Computed values

cubic CoSi<sub>2</sub> (cobalt disilicide) (Fm-3m), Ni on Co's site near Co on Si's site / PBEsol (remark: not checked against measurements) / formation energy relative to that of Ni on Si's site: 0.09 eV